Calculated properties

| Crystal | Symmetry | Functional | Bulk modulus B0 [GPa] |
|---|---|---|---|
| NaAgSe | No. 216 | PBEsol | 45 |
| RuCuZn₂ | No. 123 | PBEsol | 178 |
| LaLiOSe | P4/nmm | PBEsol | 63 |
| LuRhF6 | R-3 | PBEsol | 13 |
| Ti₂TaSi₂ | No. 127 | PBEsol | 177 |
| Na₂CdTiO₄ | No. 82 | SevenNet-l3i5+D3(BJ) (machine-learned potential) | 67 |
| CoCu₈ | No. 139 | PBEsol | 172 |
| MgAl2Se4 | P-42m | r2SCAN | 45 |
| HgIn₄Sb₄S | No. 160 | SevenNet-0+D3(BJ) (machine-learned potential) | 40 |
| V₃SnO₈ | No. 71 | PBEsol | 231 |
| SrAl2Te4 | Cccm | PET-OMat-S (machine-learned potential) | 22 |
| ZnYAl4 | Immm | SevenNet-l3i5 (machine-learned potential) | 74 |
| Sc₂InAl₃N₆ | No. 164 | GAM | 200 |
| W₂MoSiC₄ | No. 156 | PET-OMat-S (machine-learned potential) | 221 |
| SrCdS₂O₈ | No. 164 | MACE-MPA-0 (machine-learned potential) | 56 |
| ordered Hf₀.₅Zr₀.₂₅Ti₀.₂₅N | No. 187 | PET-MAD-S 1.6 (machine-learned potential) | 233 |
| Ti₃Cu | No. 123 | PBEsol | 128 |
| O3-NaScO₂ | No. 166 | PBEsol | 111 |
| MgCd2Zn2S5 | Imm2 | PBEsol | 67 |
| Ba2SrW2O9 | R-3m | PBEsol | 114 |
| KHClI | No. 6 | PET-OMat-S (machine-learned potential) | 6 |
| GaB₂NP₂ | No. 156 | PBEsol | 167 |
| ordered HgIn₀.₅Al₀.₅Cl₂ | No. 8 | PBEsol | 10 |
| AuZn2AlTe4 | I-42m | HISS | 55 |
| Mg₂Sc₆N | No. 225 | PET-OMAD-S (machine-learned potential) | 60 |
| BaZnInSn | No. 160 | PBEsol | 39 |
| NaLaHf₂O₆ | No. 146 | SevenNet-l3i5 (machine-learned potential) | 142 |
| CsZn4P2As | P4/mmm | PET-MAD-S 1.6 (machine-learned potential) | 41 |
| LuInN₂ | No. 141 | PET-OMAD-S+D3(BJ) (machine-learned potential) | 189 |
| In₂GaBAs₄ | No. 25 | PET-OMAD-S (machine-learned potential) | 67 |
| pyrite-type OsSe₂ | - | PBEsol | 182 |
| MgZnAl | No. 216 | PET-OMAD-S (machine-learned potential) | 58 |